Computed values

formula  symmetry  system  theory  remark  result
indium telluride (In7Te10)  R32  iron incorporated on the tellurium sublattice (Fe(Te)) (site 5 of 5), 1 in 20  M08-SO  -  calculated maximum gap around the Fermi energy 2.451 eV; calculated occupied-unoccupied gap 2.451 eV; total magnetization of the cell 2 μ_B; highest spin moment of any atom 3.515 μ_B
intermetallic Zr6PdIn(1 0 0)  I4/mmm  11.0 Å film  hybrid DFT (HSE06)  -  work function φ 3.74 eV
titanium iridium phosphide (TiIrP)  P31m  tellurium incorporated on the phosphorus sublattice (Te(P)) (9-fold site), 1 in 9  DFT-LDA  doubtful: it includes the strain energy of another functional's geometry  substitution energy E_sub 3.40 eV
Cu7Zn  Fm-3m  neutral C interstitial, 32-atom cell  DFT-LDA  -  density of states within about 0.4 eV of the Fermi energy 0.291 states/eV per atom
francium lithium mercury selenide (FrLiHgSe2)  I-4m2  (1 0 0) slab, 8.8 Å film  HSE03  -  ionization potential (IP) 5.34 eV
Zr2TiO6  P42/mnm  (001) surface, 14.1 Å film  DFT-LDA  -  ionization potential (IP) 4.84 eV
barium iridate(10-10)  P63mc  14.8 Å film  DFT (r2SCAN)  doubtful: the cells may differ in a second way, such as a distortion that only some of them made, so their differences needn't come from the stated change  density of states within about 0.2 eV of the Fermi energy 0.476 states/eV per atom
Rb3NaW2O8  P-3m1  P substituting for O (2-fold site), 1 in 16  DFT (r2SCAN)  -  substitution energy E_sub 5.28 eV
intermetallic Mg3Y3Ir2Au  -  film with its surfaces parallel to the (10-10) planes, about 13 Å thick (on the ordered crystal's own axes), with La for the outermost Y  HSE12s  -  calculated E_g 0.00 eV
intermetallic Ca2AuGa(0 1 0)  Amm2  8.2 Å film  r2SCAN+D3(BJ)-ATM+SOC  -  density of states within about 0.2 eV of the Fermi energy 0.761 states/eV per atom
iron cobalt nickel sulfide (FeCoNi4S8)  I-4m2  neutral antisite sulfur on the nickel sublattice (S(Ni)), 28-atom cell  hybrid DFT (HSE06)  -  density of states within about 0.4 eV of the Fermi energy 0.389 states/eV per atom
intermetallic Ta2AuAl  -  film with its surfaces parallel to the (110) planes, about 8 Å thick, with Ga for the outermost Al  DFT (r2SCAN)  -  work function φ 4.52 eV
In3Ga2P2Sb3  R3m  (11-20) surface, 4.3 Å film  HISS+SOC  -  electron affinity 3.57 eV
Al4GaP2Sb3  Cm  -  DFT (PBEsol)  -  bulk elastic modulus 64 GPa
rubidium lithium cadmium fluoride (Rb2LiCdF6)  Fm-3m  neutral fluorine self-interstitial (F(i)), 40-atom cell  DFT (r2SCAN)  -  greatest distance moved by any host atom 0.532 Å
intermetallic Mg4Pd3Au  R-3m  neutral antisite palladium on the gold sublattice (Pd(Au)), 32-atom cell, from the pure elements  PET-MAD-S 1.6 (machine-learned potential)  -  E_f -0.27 eV